Calculated properties

crystal	symmetry	system	method	remark	surface energy [J/m2]
KNaZnO₂(001)	C2/c	8.9-Å-thick slab	HSE06	-	0.49
In2Ga3Sb5	I-4m2	(100) surface, 6.7 Å film	PET-MAD-S 1.6 (machine-learned potential)	-	0.53
CaLaAsSe(112̄0)	R3m	8.6-Å-thick slab	optB88-vdW	doubtful: it includes the strain energy of another functional's geometry	1.10
TaCrAlC(112̄0)	P6̄m2	7.4-Å-thick slab	N12	doubtful: it includes the strain energy of another functional's geometry	2.96
Ba₄SrZn₅(110)	P4/mmm	11.2-Å-thick slab	HSE06	doubtful: it includes the strain energy of another functional's geometry	0.44
Fe₃Ge(110)	Fm3̄m	8.0-Å-thick slab	BEEF-vdW	doubtful: it includes the strain energy of another functional's geometry	1.81
LaAg3Al	I4mm	(100) surface, 6.4 Å film	r²SCAN+SOC	doubtful: it includes the strain energy of another functional's geometry	1.02
Sr₂NbN₃(001)	C2/c	6.2-Å-thick slab	PBEsol	-	0.93
YSbS₃(010)	P2₁/m	10.1-Å-thick slab	HSE06	-	0.39
InAu₂SbBi₂(112̄0)	R3m	9.4-Å-thick slab	LDA	doubtful: it includes the strain energy of another functional's geometry	0.64
Pd₄Te(010)	Fdd2	9.9-Å-thick slab	TM	doubtful: it includes the strain energy of another functional's geometry	1.58
TlTaSe3	Pnma	(001) surface, 22.1 Å film	AM05	doubtful: it includes the strain energy of another functional's geometry	0.08
YbNiAl(101̄0)	P6̄2m	5.7-Å-thick slab	HSE06	doubtful: it includes the strain energy of another functional's geometry	1.04
Rh₅Zn₄Si(101)	P4/mmm	5.8-Å-thick slab	PET-MAD-S 1.6 (machine-learned potential)	-	2.14
Pt₂NiCu₃(001)	I4₁/amd	22.0-Å-thick slab	r²SCAN	-	1.91
Ta₂W₂VC₅(110)	I4/mmm	6.5-Å-thick slab	PET-OMAD-S (machine-learned potential)	-	1.33
GeS₂(100)	Fdd2	11.9-Å-thick slab	BEEF-vdW	doubtful: it includes the strain energy of another functional's geometry	0.40
Mg₂TiAu₃(110)	P4/mmm	8.9-Å-thick slab	PBEsol	-	1.18
perovskite CdSnO₃(100)	-	11.2-Å-thick slab	r²SCAN	-	1.36
MgScNiCu	F-43m	(110) surface, 6.6 Å film	BLYP	doubtful: it includes the strain energy of another functional's geometry	0.86
Mo₂VO₆(001)	P4₂/mnm	12.5-Å-thick slab	BEEF-vdW	doubtful: it includes the strain energy of another functional's geometry	1.26
Rh₂In₅(100)	C2/m	13.2-Å-thick slab	PBEsol	-	1.11
Sc₂MoMn(110)	P4mm	4.3-Å-thick slab	HSE06	doubtful: it includes the strain energy of another functional's geometry	1.77
InAuZrTe₃(010)	P2₁/m	6.1-Å-thick slab	SevenNet-l3i5 (machine-learned potential)	-	0.21